First-principles data

GGA-PBE predicts that NbSiC2 [P3m1] (biaxially strained by +1% in the (0001) plane) has an out-of-plane strain normal to (0001) of -0.569 %.
GGA-PBEsol predicts that InSbNi2O6 [R3] (biaxially strained by -3% in the (0001) plane) has an out-of-plane strain normal to (0001) of 3.569 %.
GGA-PBE gives MgCdZnS3 [P3m1] (biaxially strained by +1.2% in the (0001) plane) an out-of-plane strain normal to (0001) of -0.854 %.
GGA-PBEsol gives ReRu [P3m1] (biaxially strained by +3% in the (0001) plane) an out-of-plane strain normal to (0001) of -1.865 %.
GGA-PBEsol gives Cu6Ir3Pt [P-6m2] (biaxially strained by +1.2% in the (0001) plane) an out-of-plane strain normal to (0001) of -0.937 %.
GGA-PBEsol gives CsKCl2 [R-3m] (+0.5% biaxial strain in the (0001) plane) an out-of-plane strain normal to (0001) of -0.548 %.
GGA-PBE gives Sc2GaN3 [P-3m1] (-0.75% biaxial strain in the (0001) plane) an out-of-plane strain normal to (0001) of 0.331 %.
GGA-PBEsol predicts that Hf9W4S [P63/mmc] (+1% biaxial strain in the (0001) plane) has an out-of-plane strain normal to (0001) of -0.821 %.
GGA-PBE gives SnSi3Ge4 [P3m1] (biaxially strained by +1.2% in the (0001) plane) an out-of-plane strain normal to (0001) of -0.333 %.
PBE+D3(BJ) gives HfSnS4 [P3m1] (biaxially strained by -1% in the (0001) plane) an out-of-plane strain normal to (0001) of 0.545 %.
PBE+D3(BJ) gives 2H-WSe2 [P63/mmc] (-1.6% biaxial strain in the (0001) plane) an out-of-plane strain normal to (0001) of 0.640 %.
GGA-PBEsol gives SnSi5C6 [R3] (biaxially strained by -1.6% in the (0001) plane) an out-of-plane strain normal to (0001) of 0.412 %.
GGA-PBEsol predicts that Fe3Co3Si2 [R3m] (biaxially strained by -1.5% in the (0001) plane) has an out-of-plane strain normal to (0001) of 0.993 %.
DFT-LDA gives hexagonal palladium silicide (biaxially strained by -3% in the (0001) plane) an out-of-plane strain normal to (0001) of 5.146 %.
rev-vdW-DF2 gives Ge7SiC8 [P3m1] (biaxially strained by -1.6% in the (0001) plane) an out-of-plane strain normal to (0001) of 0.298 %.
GGA-PBEsol predicts that In5GaN6 [P3m1] (biaxially strained by +3% in the (0001) plane) has an out-of-plane strain normal to (0001) of -2.253 %.